DFT results

HSE06 predicts that monoclinic HgP2 (Cm, monoclinic) (remark: doubtful: it includes the strain energy of another functional's geometry) has a ΔHf of 0.03 eV per atom.
r²SCAN predicts that tetragonal ordered Hf0.5Ti0.5TaGe (I4mm, tetragonal) has a ΔHf of -0.56 eV per atom.
HSE06 gives hexagonal Ni6MgAs4 (P-6m2, hexagonal) (remark: doubtful: it includes the strain energy of another functional's geometry) a ΔHf of -0.38 eV per atom.
PBEsol predicts that Ca3SiO (Imma) has a ΔHf of -1.55 eV per atom.
LDA predicts that trigonal Zn6IrCa2 (P-3m1, trigonal) (remark: doubtful: it includes the strain energy of another functional's geometry) has a ΔHf of -0.26 eV per atom.
rev-vdW-DF2 gives NbSnTeS2Se (Cm) (remark: doubtful: it includes the strain energy of another functional's geometry) a ΔHf of -0.55 eV per atom.
rVV10 gives HfNbSeSTe2 (P1) a ΔHf of -0.86 eV per atom.
r²SCAN predicts that orthorhombic In3Rh3Nb3LiNa2 (Imm2, orthorhombic) has a ΔHf of -0.20 eV per atom.
r²SCAN predicts that tetragonal AuNiPdTi (I-4m2, tetragonal) has a ΔHf of -0.46 eV per atom.
MS2 gives Co3Si2Ge (P-3m1) (remark: doubtful: it includes the strain energy of another functional's geometry) a ΔHf of -0.30 eV per atom.
r2SCAN-L predicts that hexagonal GaRuMg2 (P6_3/mmc, hexagonal) (remark: doubtful: it includes the strain energy of another functional's geometry) has a ΔHf of -0.21 eV per atom.
PBEsol gives orthorhombic Pt2PdTi3Ge2Si (Amm2, orthorhombic) a ΔHf of -0.87 eV per atom.